DFT results

hydroxylated α-cristobalite SiO₂(101) with 4.9 single silanols per nm², reaction O-Co(C5H5)* + H2 → O-CoH* + CpH (co-reactant's ligand exchange; following O-H* + CoCp2 → O-Co(C5H5)* + CpH; the grafted Co is bonded to one O and one OH of the surface), 1.63 nm² slab cell by ωB97M-V//r²SCAN+rVV10 (remark: r2SCAN+rVV10 missed its lab check on barriers; a spin crossing wasn't calculated; the reference surface isn't in its lowest form) -> Ea from the adsorbed state 0.96 eV, reverse activation barrier measured from the adsorbed final state 0.35 eV, overall reaction barrier, maximum energy rise from any state to a subsequent state, including product desorption 1.04 eV
Si(100) 2×1 with both atoms of every dimer bearing one Cl, etch step (*Si)2(*SiCl)SiCl + Cl(g) → (*Si)(*SiCl)SiCl2 + *Si• (Cl• breaking the Si-Si back bond; biaxially strained by -2%), lateral cell area of 1.14 nm² by HSE06-D3(BJ)//r²SCAN+rVV10 (remark: this method missed its lab check on barriers; a barrierless path may exist; a lower path may exist; semilocal DFT tends to lower or remove radicals' barriers; the saddle may be that of another motion) -> ETS − EIS 0.21 eV
H-covered Ge(100)-(2×1) at 1 ML (one H per dimer atom), reaction Ge-H* + SiH3(NiPr2) → Ge-SiH3* + HNiPr2 (ligand exchange on a hydrogen-ended surface), 1.28 nm² slab cell by ωB97M-V//r²SCAN+rVV10 (remark: not checked against measurements) -> forward barrier, highest climb from a minimum to a saddle point 0.73 eV, TS energy vs. separated reactants 0.17 eV, reverse activation energy, taken as the largest rise from a minimum to a saddle point 0.60 eV
β-Si₃N₄(0001) with NH₂ and NH coverages of 6.0 and 6.0 nm⁻², etch step (*N)2(*NH)GeF + HF(g) + H2O(g) → (*N)2GeF2···*NH2 + H2O(g) (HF adding across the Ge-N back bond (to *NH), with H2O as the proton's relay; Ge in place of the reacting Si atom), periodic slab with a lateral area of 1.50 nm² by HSE06-D3(BJ)//r²SCAN+rVV10 with a ωB97M-V cluster correction (remark: r2SCAN+rVV10 missed its lab check on barriers; a proton is already shared or passed in the adsorbed state) -> Ea (from the adsorbed state) 1.29 eV, effective barrier (largest energy rise from an earlier to a later state along the pathway, including desorption) 1.29 eV